| compound | system | functional | remark | harmonic wavenumber [cm-1] |
|---|---|---|---|---|
| otherwise hydrogen-terminated Si(110) surface | band of the symmetric N-H stretch of NH2 bonded to Si (one mode per cell) at the reacting site after the step NH3(g) → NH2* + H* (at two bonded surface atoms (bare Si and bare Si)), 1.3 nm² per periodic cell | rev-vdW-DF2 | the product may have lower forms | 3390 |
| α-cristobalite SiO₂(101) surface with 4.9 single silanol groups per nm² | loss peak (mostly the O-H stretch of OH bonded to Si) in the infrared difference spectrum (after less before, reacting groups only, field normal to the surface, 20 cm-1 line width) of the step O-H* + Si(nPr)Cl3 → O-SiCl3* + C3H8, 1.6 nm² per periodic cell | r²SCAN+rVV10 | such values missed their lab check in r2SCAN+rVV10; the product may have lower forms | 3777 |